crystal  space group  system  theory  remark  result
bare Cu(111) versus amorphous SiO2 with 4.1 OH per nm²  -  initial uptake of HfCl4 after the inhibitor pyrrole (100 Pa; a layer with a one-molecule gap in each cell wherever it stays), precursor at 10 Pa  transition-state theory on r²SCAN+rVV10 (no better than guessing on published processes)  this method missed its lab check on sticking probabilities; first steps on ideal surfaces, not a film's selectivity; one patch of a glass that a learned potential made; the slab has a lower form; this approach missed its lab check on selectivity; uptake on Cu(111) is rough; uptake on SiO2 is rough  orders of magnitude by which uptake on Cu(111) is faster than on SiO2 at 150 °C 0.0; orders of magnitude by which uptake on Cu(111) is faster than on SiO2 at 250 °C 0.0
wurtzite aluminum nitride  P6_3mc  migration of the hafnium interstitial, path: the lowest for long-range travel within one plane, charge +2  DFT-PBEsol  a rival form or path lies close; not checked against measurements  lowest principal component of the activation elastic dipole tensor, transition state minus the orientation average of the ground state (positive if the crystal expands) -7.6 eV; ΔP_2 (ΔP_1 ≤ ΔP_2 ≤ ΔP_3), principal values of the saddle-point elastic dipole minus the orientation-averaged ground-state dipole, positive = expansive 0.6 eV; largest principal value of the saddle-point elastic dipole tensor relative to the orientationally averaged ground-state dipole tensor (positive for lattice expansion) 7.1 eV
ZrSiO4  I41/amd  La on Zr's site, in its lowest form at each charge  DD-r²SCAN  not checked against measurements  (−1/0) defect level above the top of the valence band 1.06 eV; ∂(ε(0/-1) − E_VBM)/∂P -4 meV/GPa; pressure coefficient of the depth of the (0/-1) charge transition level below the conduction band edge 31 meV/GPa
cubic boron arsenide  -  In_B defect, with 1 × 10²⁰ cm⁻³ of charge-neutral defects  HSE06 (partly with r²SCAN force constants) + T-matrix and Boltzmann transport  the same calculation in r2SCAN missed its lab check; from a small supercell, whose images affect the defect strongly  κ_ph at T = 200 K 176 W/m·K; κ_ph at T = 400 K 119 W/m·K; κ_ph at T = 600 K 97.7 W/m·K
C2H2 adsorbed on α-cristobalite SiO2(101) with 2.4 OSiMe3 and 2.4 OH per nm²  -  coverage 0.61 per nm², intact  rev-vdW-DF2//r²SCAN+rVV10  not checked against measurements; one of several forms of this termination; at best metastable, as a reacted form is lower in r2SCAN+rVV10  energy of adsorption, negative when adsorption is favorable -0.31 eV
solid Co(C15H21Si) (C15H21Si has SMILES CC1=C(C)C(C[Si](C)(C)c2ccc[cH-]2)=C1C)  -  molecular crystal, space group P-1, Z = 4 in the primitive cell  r²SCAN+rVV10//rev-vdW-DF2  the same calculation in rev-vdW-DF2 missed its lab check on differences between like compounds  static energy of sublimation ΔE_sub, phonons and molecular vibrations excluded 103.3 kJ mol⁻¹; estimated sublimation enthalpy ΔH_sub at 298 K (static ΔE_sub − 2RT) 98.3 kJ mol⁻¹
one Rh atom on free-standing monolayer 1H-WS2 with O in place of one S of the upper face  -  -  rev-vdW-DF2 on r²SCAN+rVV10 geometries  the same calculation in r2SCAN+rVV10 missed its lab check  depth of the deepest binding site below the free-atom energy (positive if bound) 2.99 eV; relative energy of the permeation transition state (reference: isolated atom) 1.79 eV; ΔE at the most stable site, relative to an adatom on the defect-free sheet 0.00 eV; saddle-point energy for permeation through the sheet, relative to an adatom on the pristine sheet 4.78 eV
Si-O bond breaking by HF2⁻(aq) in SiO2 modeled as a SiF3-OSi(OH)2F cluster  -  microsolvated by 3 extra waters, 1 mol/L etchant, associative route  r²SCAN-D4/SMD//B3LYP-D4  this method missed its lab check  G_rel of the 4th TS (Si–O bond-breaking step, 25 °C, separated reactants as reference) -40.8 kJ mol⁻¹; Gibbs free energy change from the separated reactants to the product complex at 25 °C -60.7 kJ mol⁻¹
gas-phase dissociative electron attachment e⁻ + BH2(OtBu) → BH(OtBu) + H⁻  -  -  r²SCAN-D4//ωB97X-D3(BJ)  not checked against measurements  0 K thermochemical limit for the reaction 3.48 eV
SiO2 layer on Si0.75Ge0.25(110) strained to match silicon in-plane  -  Si dangling bond (backed by three Si, a centre of the Pb family) near the interface, 0.9 Å into the Si0.75Ge0.25 from interface 1, total charge 0, reaction: Si• + H2 → Si-H + H  LC-ωPBE  one path at one site in one model; the released atom ends up bonded, not free; the reactants have a lower arrangement; the same calculation in HSE06 missed its lab check  forward energy barrier 1.18 eV
cleavage of the Sn–O bond of the tin silicate cluster model Sn(OH)3-OSi(OH)3 by HF2⁻ in water  -  explicit solvation by 3 further H2O, 1 mol dm⁻³ etchant, mechanism in which the metal first coordinates the new ligand  PBE0-D3(BJ)/SMD//B3LYP-D4  this method missed its lab check; includes the metal's uptake of water; the metal may hold too few waters; forms with a further bridge, which can be much lower, were left out  ΔG(separated reactants → Int3, 25 °C) with the bond unbroken and a new metal-bound group other than H₂O -67.3 kJ mol⁻¹; G_rel of the 4th TS (Sn–O bond-breaking step, 25 °C, separated reactants as reference) -42.3 kJ mol⁻¹; Gibbs free energy change from the separated reactants to the product complex at 25 °C -75.9 kJ mol⁻¹
reaction Mo(N(CH3)2)2* + H* → Mo(N(CH3)2)* + HN(CH3)2* on Si-terminated Mo5Si3(110)  -  -  harmonic transition-state theory on r²SCAN+rVV10//rev-vdW-DF2  the same calculation in rev-vdW-DF2 missed its lab check on barriers; the saddle is only one stage's, and another may be higher; DFT didn't follow the whole path  base-10 logarithm of the per-site forward rate constant in s⁻¹ at 200 °C and unit coverages 1.4; base-10 logarithm of the per-site forward rate constant in s⁻¹ at 300 °C and unit coverages 3.6; base-10 logarithm of the per-site forward rate constant in s⁻¹ at 400 °C and unit coverages 5.1; log10 of the reverse reaction rate per site in s⁻¹ at unit coverages and 300 °C 6.8